gaseous RhOI2, name: diiodooxorhodium by ωB97M-V//ωB97X-D3(BJ) -> spin multiplicity of the ground state 2
P substituted for Si at the (113) twin boundary in TiSi2 (C54 structure), 1.4 solute atoms per nm², with a the shortest axis and c the longest by LAK + Landauer transport (remark: the same calculation in r2SCAN missed its lab check on pure metals' clean boundaries; may not be converged) -> solute-induced increase in specific grain boundary resistance 0.12 fΩ m², Sharvin-corrected specific resistance 1.78 fΩ m², mean reflection coefficient for electrons 51.9 %, Landauer conductance divided by cross-sectional area 0.2912 ×10¹⁵ S/m²
gaseous (di-sec-butylamino)silane (SiH3(NsBu2)), N atom (bonded to 2 C and Si), isolated molecule by r²SCAN ΔSCF on r²SCAN+rVV10 geometries -> N 1s CEBE (vs. vacuum, calibrated to one measured line) 403.56 eV, ΔEB(N 1s) relative to N bound to 3 H in NH3(g) -1.96 eV, initial-state N 1s chemical shift referenced to N bonded to 3 H atoms in the free NH3 molecule -0.01 eV, final-state effect on the N 1s core-electron binding energy shift from N bonded to 3 H in gaseous NH3 -1.95 eV
Ga_In + H near the interface of amorphous HfO2 on amorphous In2O3, 3.1 Å into the amorphous In2O3 from interface 1 by HSE06 (remark: one site in one model) -> net magnetic moment (spin only) in charge state +3 0.00 μB
H-containing amorphous SiBCN (8 at.% H, simulated as Si28B24N54C8H10), reaction B-C + H2O → B-OH + H-C of one molecule with one B-C bond, at the bond with the lowest transition state found by r²SCAN on r²SCAN+rVV10 geometries (remark: barely checked against measurements; the glass is a bond-switching model; this glass's gap and easiest reactions may be those of defects; probably about 0.2 eV too low, to judge by coupled cluster on molecules; the molecule may have easier ways to react) -> activation energy relative to the molecule's lowest-energy state next to the bond 0.98 eV
Lu(C5H5)3(cr), molecular crystal, space group P212121, 4 formula units per primitive cell, hypothetical packing copied from the Yb analogue by r²SCAN-D4//rev-vdW-DF2 (remark: the same calculation in rev-vdW-DF2 missed its lab check on differences between like compounds) -> electronic energy change on sublimation (no vibrational terms) 106.7 kJ/mol, enthalpy change on sublimation at 298 K 101.2 kJ/mol, D4 dispersion correction to the static sublimation energy 61.4 kJ/mol
gas-phase dissociative ionization e⁻ + BH3(OMe2) → BH2(OMe2) + H⁺ + 2 e⁻ by PBE0-D3(BJ)//ωB97X-D3(BJ) (remark: not checked against measurements) -> thermodynamic threshold energy at 0 K 17.81 eV
rutile cell of 8 TiO2 formula units in which germanium replaces 1 of the titanium atoms, (110) film at 0% biaxial strain, space group C2/m, the ideal rutile cell's axes a ≤ b by r²SCAN+rVV10 (remark: this method missed its lab check; for one orientation of the dopants; r2SCAN+rVV10 missed a lab check of how strain shifts anatase's soft mode; undoped rutile TiO2 comes out much too soft) -> a-axis soft-mode frequency 81 cm⁻¹, frequency of the soft mode polarized along b 81 cm⁻¹, soft-mode frequency (E ∥ c) 109 cm⁻¹, soft-mode fraction of the ionic dielectric constant along a 0.23, ratio of the soft-mode dielectric strength to the ionic permittivity along b 0.23, soft-mode fraction of the ionic dielectric constant along c 0.45
a-Si3N4 slab terminated by NH2 (4.3 nm⁻²) and NH (4.3 nm⁻²), reaction N-H* + IiPr → N* and (IiPr·H)* (IiPr = 1,3-diisopropylimidazol-2-ylidene), 2.33 nm² cell, gas at 10 Pa by transition-state theory on HSE06-D3(BJ)//r²SCAN+rVV10 (remark: r2SCAN+rVV10 missed its lab check on sticking probabilities; its edge-sharing tetrahedra may be unusually reactive; one patch of a glass that a learned potential made; the slab has a lower form) -> activation energy for reaction out of the adsorbed state from the Arrhenius equation at 250 °C 0.45 eV, log10[k(250 °C)/s⁻¹] for the adsorbed precursor state reacting 7.9, log10 kr (reverse reaction, kr in s⁻¹) at 250 °C 12.1, log10(r_fwd / s⁻¹) per site at 250 °C, reverse reaction neglected 4.2
dissociation of gaseous PdCl into Pd and Cl atoms by r²SCAN-D4//ωB97X-D3(BJ) (remark: not checked against measurements) -> BDE(0 K) 3.23 eV
Ru(0001) (clean surface), reaction CF3COOH → O2CCF3* + H*, 1.01 nm² cell, gas at 10 Pa by transition-state theory on r²SCAN+rVV10 (remark: this method missed its lab check on sticking probabilities; assumes that the H is carried off) -> log10(r_net / s⁻¹) per site at 150 °C, competing reactions neglected 4.4, log10(r_net / s⁻¹) per site at 250 °C, competing reactions neglected 4.3, log10(r_net / s⁻¹) per site at 350 °C, competing reactions neglected 4.3, log10(r_net / s⁻¹) per site at 450 °C, competing reactions neglected 4.3
gas-phase ion-pair formation e⁻ + C6H5Cl → Ph⁺ + Cl⁻ + e⁻, parent molecule: chlorobenzene by CCSD(T)//ωB97X-D3(BJ) (remark: not checked against measurements) -> thermodynamic threshold energy at 0 K 8.83 eV